Computed values

rev-vdW-DF2 with spin-orbit coupling gives a bilayer of MoSSe (S-Mo-Se from the bottom) on MoSSe (Se-Mo-S from the bottom) in AbA BcB stacking (under a vertical pressure of 8 GPa, sites lettered from the bottom, anions in capitals) (remark: not checked against measurements) an energy spacing between the highest and second-highest valence bands at K of 168 meV and a mean on-site electrostatic potential of the top layer with respect to that of the bottom layer of -154.3 mV.